First-principles data

Q: What does r2SCAN give for an O atom (bonded to 2 In and 2 Zn; 2.94 Å from the defect) at interstitial H (charge -1; as a hydroxyl; nearest metals Zn at 2.4 Å, Zn at 2.7 Å, Zn at 2.7 Å, In at 2.8 Å and In at 2.9 Å) in a-InZnO (In:Zn = 2:1) (remark: such values missed their lab check; a learned potential made the glass; it may ionize in a larger cell; metals trap two of the electrons, and in HSE06 such forms are almost never as stable as charge +1; includes a lasting rearrangement of the glass)?
A: The ¹⁷O C_Q is -3.04 MHz and the electric field gradient asymmetry parameter is 0.52.

Task: estimate the r2SCAN result for an O atom (bonded to 4 In; 3.13 Å from the defect) at interstitial H (charge -1; as a hydroxyl; nearest metals In at 2.3 Å, In at 2.6 Å, In at 2.7 Å, In at 2.9 Å and In at 3.0 Å) in amorphous In2O3 (a-In2O3) (remark: such values missed their lab check; a learned potential made the glass; metals trap two of the electrons, and in HSE06 such forms are almost never as stable as charge +1; includes a lasting rearrangement of the glass).
Answer: ¹⁷O C_Q 3.17 MHz and electric field gradient asymmetry parameter 0.18

Task: estimate the r2SCAN result for an O atom (bonded to 3 Ga; 2.78 Å from the defect) at an O vacancy holding one H (charge -1; as H on metal; the missing O was bonded to 1 In and 2 Ga; nearest metals Ga at 1.7 Å, In at 1.9 Å, Ga at 2.1 Å, Ga at 3.1 Å and Ga at 3.6 Å) in a-InGaO (In:Ga = 1:5) (remark: such values missed their lab check; a learned potential made the glass; metals trap two of the electrons, and in HSE06 such forms are almost never as stable as charge +1).
Answer: ¹⁷O C_Q 4.48 MHz and electric field gradient asymmetry parameter 0.24

Q: What does r2SCAN give for an O atom (bonded to 2 Ga and 1 Zn at 1.83 to 1.94 Å) in a-GaZnO (Ga:Zn = 5:1) (quenched structure 7, no defects) (remark: such values missed their lab check; a learned potential made the glass)?
A: The ¹⁷O C_Q is 6.51 MHz and the electric field gradient asymmetry parameter is 0.30.

Task: estimate the r2SCAN result for an O atom (bonded to 2 Ga and 1 Zn at 1.83 to 1.91 Å) in a-GaZnO (Ga:Zn = 2:1) (quenched structure 6, no defects) (remark: such values missed their lab check; a learned potential made the glass).
Answer: ¹⁷O C_Q 5.44 MHz and electric field gradient asymmetry parameter 0.10

Q: What does HSE06 on r²SCAN geometries give for an O atom (bonded to 2 Ga and 1 Zn; 2.88 Å from the defect) at an O vacancy holding two H (charge 0; as two H on metals; the missing O was bonded to 3 Ga; nearest metals Ga at 2.1 Å, Ga at 2.3 Å, Ga at 2.9 Å, Zn at 3.0 Å and Ga at 3.2 Å) in amorphous In-Ga-Zn oxide (In:Ga:Zn = 1:4:1) (remark: such values missed their lab check; a learned potential made the glass; includes a lasting rearrangement of the glass)?
A: The ¹⁷O C_Q is 5.50 MHz.

Q: What does r2SCAN give for an O atom (bonded to 2 In and 1 Ga at 1.88 to 2.11 Å) in a-InGaO (In:Ga = 1:2) (quenched structure 7, no defects) (remark: such values missed their lab check; a learned potential made the glass)?
A: The ¹⁷O C_Q is 3.94 MHz and the electric field gradient asymmetry parameter is 0.70.

Q: What does HSE06 on r²SCAN geometries give for an O atom (bonded to 3 Ga at 1.85 to 2.05 Å) in amorphous Ga2O3 (defect-free, quenched sample 8) (remark: such values missed their lab check; a learned potential made the glass)?
A: The ¹⁷O C_Q is 6.26 MHz.

Q: What does HSE06 on r²SCAN geometries give for an O atom (bonded to 2 In and 1 Zn; 2.39 Å from the defect) at an O vacancy holding one H (charge -1; as H on metal; the missing O was bonded to 4 In; nearest metals In at 1.8 Å, In at 2.1 Å, In at 2.5 Å, In at 2.5 Å and Ga at 3.4 Å) in amorphous In-Ga-Zn oxide (In:Ga:Zn = 4:1:1) (remark: such values missed their lab check; a learned potential made the glass; it may ionize in a larger cell; metals trap two of the electrons, and in HSE06 such forms are almost never as stable as charge +1)?
A: The ¹⁷O C_Q is 5.82 MHz.

Q: What does r2SCAN give for an O atom (of a hydroxyl; neighbours Zn at 1.95 Å (which has 4 O), Zn at 2.02 Å (4 O), Zn at 2.30 Å (5 O); H at 0.974 Å; 0.97 Å from the defect) at interstitial H (charge -1; as a hydroxyl; nearest metals Zn at 2.6 Å, Zn at 2.6 Å, Zn at 2.6 Å, Ga at 2.7 Å and Zn at 2.7 Å) in amorphous In-Ga-Zn oxide (In:Ga:Zn = 1:3:6) (remark: such values missed their lab check; a learned potential made the glass; metals trap two of the electrons, and in HSE06 such forms are almost never as stable as charge +1; includes a lasting rearrangement of the glass)?
A: The ¹⁷O C_Q is -5.08 MHz and the electric field gradient asymmetry parameter is 0.65.

Task: estimate the HSE06 on r²SCAN geometries result for an O atom (bonded to 4 Zn; 2.76 Å from the defect) at interstitial H (charge -1; as H on metal; nearest metals Zn at 1.6 Å, Zn at 1.7 Å, Zn at 2.4 Å, Zn at 2.5 Å and In at 3.1 Å) in amorphous In-Zn oxide (In:Zn = 1:5) (remark: such values missed their lab check; a learned potential made the glass; usually not the lowest form at this charge; the sign means little, as η is near 1).
Answer: ¹⁷O C_Q -0.86 MHz

Task: estimate the r2SCAN result for an O atom (bonded to 2 Ga and 2 Zn at 1.83 to 2.35 Å) in a-GaZnO (Ga:Zn = 1:1) (quenched structure 8, no defects) (remark: such values missed their lab check; a learned potential made the glass).
Answer: ¹⁷O C_Q -2.74 MHz and electric field gradient asymmetry parameter 0.66